Computed values

free-standing ZrO2 slab (parent phase: polar orthorhombic Pca21, orientation: (001), cation layers: 3), polar axis [001], no adsorbates; r2SCAN+rVV10 (remark: not checked against measurements; it may have no barrier to the lower form; only metastable); mid-film polar off-centering as a proportion of bulk, measured along the bulk off-centering direction 41 %; magnitude of the cation off-centring relative to the anions, parallel to the surface, at the centre of the film 0.026 Å; surface-normal component of the polar displacement at mid-thickness (cations vs. anions, toward the positive face) 0.118 Å